DFT-HSE06 predicts that rhombohedral tetraboron carbide (space group R-3m) has a computed smallest valence-to-conduction band separation at the same k-point of 2.55 eV and a computed electronic band gap Eg with SOC included of 2.53 eV. Experiment gives B4C (R-3m) a band gap of 2.1 eV (rhombohedral, 298 K, listed as direct). r2SCAN+U predicts that Ba3Fe2HfO9 (space group P-3m1) has an electric field gradient Vzz at Fe of 0.27 ×10²¹ V/m², a quadrupole asymmetry parameter for iron of 0.00, an electric field gradient Vzz at Hf of -1.75 ×10²¹ V/m², a quadrupole asymmetry parameter for hafnium of 0.00, a Hf quadrupolar coupling constant CQ (absolute value) of 142 MHz and a maximum hafnium nuclear quadrupole resonance (NQR) frequency of 30.5 MHz. r2SCAN+rVV10 gives AuSe2O5 (space group C2/c) a cell volume per atom of 14.9 A^3/atom. r2SCAN+SOC gives CuH10C10P2O2I (space group C2) a SOC-corrected r2SCAN band gap of 2.26 eV.